Within LDA, AgPtPdIrO₆ (R3, rhombohedral) (remark: doubtful: it includes the strain energy of another functional's geometry) is found to have a ΔH_mix relative to IrPt₂AgO₆ (R3) and IrPd₂AgO₆ (R3) of 8.406 meV per atom.